We ran r2SCAN+rVV10 on an F atom (in F3S, which has no bond to the surface; bonded to S; one of 3 alike) of reacted SF6 (split into F3S (with no bond to the surface) and 3 × F (on Ru)) on Ru(0001), with a quarter layer of O in hcp hollows (2×2) (coverage 0.99 per nm²) (remark: other products may be lower) and found that its bond distance R(F–S) is 1.57 Å and its height z (z = 0 at the top heavy atom of the adsorbate-free surface) is 3.0 Å.